Within PBE+D3(BJ), 6H-silicon carbide (starting from the P63mc structure) (remark: doubtful: it includes the strain energy of another functional's geometry) is found to have a ΔE relative to P3m1 of -0.12 meV/atom.
Within Stillinger-Weber (force field), ordered ZnS0.5Se0.5 in P-4m2 is found to have a ΔE relative to P3m1 of 0.32 meV/atom.
ordered CdSe0.5Te0.5 in P-4m2 was studied in SCAN, where its ΔE relative to P3m1 equals -5.98 meV/atom.
CsCl-type TiCu (starting from the P4/mmm structure) was studied in MACE-MPA-0 (machine-learned potential), where its ΔE relative to P3m1 equals -134.9 meV/atom.
zinc blende germanium carbide in F-43m was studied in PBEsol, where its ΔE relative to P3m1 equals -0.06 meV/atom.
15R-ZnS in R3m was studied in Stillinger-Weber (force field), where its ΔE relative to P3m1 equals -0.01 meV/atom.
Within MS2, wurtzite Si0.5Ge0.5 in P63mc is found to have a ΔE relative to P3m1 of 15.69 meV/atom.
ZnSnAs2 in R3m was studied in PET-OMat-S (machine-learned potential), where its ΔE relative to P3m1 equals -3.36 meV/atom.
Within MACE-MPA-0 (machine-learned potential), CuPt-ordered In0.5Ga0.5As in R3m is found to have a ΔE relative to P3m1 of 5.48 meV/atom.
Within rSCAN, ZrNbN2 in I41/amd (remark: doubtful: it includes the strain energy of another functional's geometry) is found to have a ΔE relative to P3m1 of -412.4 meV/atom.
Within PBE, ordered Hg0.5Mg0.5Se in P63mc (remark: doubtful: it includes the strain energy of another functional's geometry) is found to have a ΔE relative to P3m1 of 10.09 meV/atom.
Within GFN1-xTB (tight binding), zinc blende Sn0.5Ge0.5 is found to have a ΔE relative to P3m1 of -41.56 meV/atom.
ordered Cd0.5Hg0.5Se in P-4m2 was studied in PBE, where its ΔE relative to P3m1 equals -2.51 meV/atom.
ordered InP0.5As0.5 in P-4m2 was studied in GFN1-xTB (tight binding), where its ΔE relative to P3m1 equals -9.24 meV/atom.
ordered Cd0.5Zn0.5Se in R3m was studied in WC, where its ΔE relative to P3m1 equals -2.78 meV/atom.
Within MACE-MPA-0 (machine-learned potential), NaNbO2 in R-3m is found to have a ΔE relative to P3m1 of -322.6 meV/atom.